Simulation summary

When MgPtAuIn in F-43m is calculated with r²SCAN (remark: metallic, and in good metals electrons carry most of the heat), the bulk over shear modulus is 4.98, the longitudinal sound speed is 3.56 km/s, the transverse sound speed is 1.42 km/s, the mean sound speed is 1.61 km/s, the Debye temperature is 184 K and the minimum lattice thermal conductivity is 0.53 W/(m K).